{"compound": "K2HCl", "space_group": "P4/mmm", "method": "r2SCAN+rVV10", "theoretical density [g/cc]": 1.71, "decomposition energy ΔEd (compound minus competing phases) [meV/atom]": 36, "cohesion energy [eV atom⁻¹]": 2.64}
{"compound": "filled Re3B-type V3PN", "method": "r2SCAN", "E_form [eV atom⁻¹]": -1.05}